{"compound": "pre-reactive complex in the gas-phase reaction of ZrF4 with (CH3)2NNH2 forming Zr(CH3N(CH3)NH)F3 and HF", "system": "total electron spin 0", "method": "ωB97X-D3(BJ)", "Zr-F bond length (bond that breaks during the reaction) [Å]": 1.97, "Zr-F MBO (bond broken on reaction)": 0.77, "H-N bond length (bond that breaks during the reaction) [Å]": 1.01, "H-N MBO (bond broken on reaction)": 0.95, "Zr–N distance (bond formed in the reaction) [Å]": 2.38, "Mayer bond order of the Zr–N bond formed in the reaction": 0.51}
{"compound": "protolytic ligand substitution of ZrF4(g) with HN(CH3)2(g) that produces Zr(N(CH3)2)F3(g) and releases HF(g)", "method": "ωB97X-D3(BJ)", "Zr–F interatomic distance for the bond that reacts in the first reactant [Å]": 1.90, "Zr–F Mayer bond order in the first reactant (reacting bond)": 0.92, "net charge on the Zr atom in reactant 1 by Hirshfeld partitioning [e]": 1.06, "length of the reacting H–N bond in the second reactant [Å]": 1.01, "MBO of the reacting H–N bond in reactant 2": 0.98}
{"compound": "homogeneous gas-phase protolytic reaction between ZrCl2F2 and HF producing ZrClF3 and HCl", "method": "ωB97X-D3(BJ)", "r_Zr–F (new bond in product 1) [Å]": 1.89, "Zr–F Mayer bond order in the first product (new bond)": 0.94, "Hirshfeld charge q(Zr) in the first product [e]": 0.96, "new H–Cl bond length in the second product [Å]": 1.28, "Mayer bond order (MBO) of the newly formed H–Cl bond in the second product": 0.99}